First-principles data

When the (110) Ag3La5 surface in P4/mmm is calculated with r2SCAN, the surface energy is 0.81 J/m2. We ran r2SCAN on InTi3O in Cmcm and found that its formation energy is -1.27 eV/atom. When the (0001) surface of Sc3Sn in P63/mmc is calculated with r2SCAN, the surface energy is 1.17 J/m2. When IrNaF6 in R-3 is calculated with HSE06, the calculated band gap is 1.99 eV.